First-principles data

Zr2NiZnAl2 (space group C2/m); PBEsol; shortest Zr–X distance (X in the first shell) 2.818 Å; longest Zr bond length in the first coordination shell 3.381 Å